With r2SCAN meta-GGA, we obtain for Cr23C6-type Fe23B6 a mass density of 7.44 g/cm^3, an energy relative to competing phases of 33 meV atom⁻¹, an atomisation energy per atom of 5.10 eV per atom and a density of states at the Fermi energy of 0.51 per eV per atom. In the lab, it shows a density of 7.38 g/cm³ (cubic). Calculations on Cs3RbSc12Hf8N24 (space group P-3m1) with r2SCAN meta-GGA yield a modulus of rigidity of 105 GPa and an elastic modulus (E) of 260 GPa.